Computed values

[PBE0@PBE] AlOF [Pmmn]: calculated bandgap energy = 8.12 eV
[r2SCAN] hexagonal Na3Bi [P63/mmc], (0001) surface, 4.8 Å film: ionisation energy = 2.81 eV